[SOGGA] TiNi4P2 in #136, (001)-oriented surface, 7.0 Å thick layer: density of states within about 0.2 eV of the Fermi level = 0.869 states/eV per atom